Computed values

| compound | case | method | remark | CBM depth below vacuum [eV] |
|---|---|---|---|---|
| cadmium fluoride | 2D sheet, strained +2% along both in-plane axes | DFT (LDA) | - | 5.0 |
| MgCdCl4 | 2D sheet, +2% uniaxial strain in its plane, at right angles to a shortest lattice vector | DFT-r2SCAN | - | 3.2 |
| W<sub>2</sub>S<sub>3</sub>Se | 2D sheet, uniaxially strained by +1.5% along a shortest lattice vector | DFT-r2SCAN | doubtful | 3.5 |
| copper indium diselenide | 2D sheet | DFT-PBEsol | - | 4.3 |
| Al<sub>2</sub>SeS | 2D sheet | DFT-PBE | doubtful | 4.0 |
| BiSbSeTe<sub>2</sub> | 2D sheet, strained +1% along both in-plane axes | HSE06@PBE | doubtful | 4.1 |
| BiGeSbTe4 | freestanding sheet | DFT-PBEsol | doubtful | 4.8 |
| InGaS2 | sheet | PBEsol+D3 | doubtful | 4.3 |